[LDA] alpha-cobalt(II) iodide (remark: not the ground state; doubtful): atomic volume = 24 Å³ per atom
[GFN1-xTB (tight binding)] Si2CGe (P-4m2), under uniaxial strain of -3% in the [100] direction: average DOS within approximately ±0.2 eV of the Fermi level = 0.137 states/eV per atom, energy relative to the unstrained structure = 8.027 meV/atom, longitudinal stress in uniaxial tension (+) or compression (−) = -5.188 GPa